Simulation summary

With transition-state theory on r²SCAN on r²SCAN+rVV10 geometries, we obtain for one CO2 molecule in densified amorphous SiO2 (remark: not checked against measurements; the glass is a bond-switching model; uncertain by an order of magnitude or more; a real film may be far more permeable; in some cells a lower path may be missing) a log10 of the permeability in mol/(m s Pa) (dilute gas, 25 °C, median over 5 cells) of -58.3, a log10 of the permeability in mol/(m s Pa) (dilute gas, 200 °C, median over 5 cells) of -42.8, a log10 of the permeability in mol/(m s Pa) (dilute gas, 400 °C, median over 5 cells) of -34.8 and a log10 of the permeability in mol/(m s Pa) (dilute gas, 900 °C, median over 5 cells) of -26.7. Calculations on one H2 molecule in OSG (SiCOH) with one methyl group per three Si atoms (modeled as Si30C10O55H30) with transition-state theory on rev-vdW-DF2 on r²SCAN+rVV10 geometries (remark: not checked against measurements; the glass is a bond-switching model; uncertain by an order of magnitude or more; a real film may be far more permeable; in some cells the gas only turns or shifts at the saddle, or the top is approximate, as no saddle converged) yield a log10 of the permeability in mol/(m s Pa) (dilute gas, 25 °C, median over 5 cells) of -16.4, a log10 of the permeability in mol/(m s Pa) (dilute gas, 200 °C, median over 5 cells) of -15.0 and a log10 of the permeability in mol/(m s Pa) (dilute gas, 400 °C, median over 5 cells) of -14.3. With transition-state theory on r²SCAN+rVV10, we obtain for one CH4 molecule in organosilicate glass (SiCOH) with two methyl groups to three Si (modelled as Si27C18O45H54) (at one cell's bottleneck, centred 1.77 Å from the nearest atom of the undisturbed glass, closest contact H to H 2.15 Å) (remark: not checked against measurements; the glass is a bond-switching model; the gas only turns or shifts at the saddle; one of the path's saddles is unconfirmed, so the barrier may be too low; a lower path may be missing; the top is approximate, as no saddle converged; uncertain by an order of magnitude or more; a real film may be far more permeable) a log10 of the permeability in mol/(m s Pa) (that cell's, dilute gas, 25 °C) of -17.7, a log10 of the permeability in mol/(m s Pa) (that cell's, dilute gas, 200 °C) of -16.4 and a log10 of the permeability in mol/(m s Pa) (that cell's, dilute gas, 400 °C) of -15.7.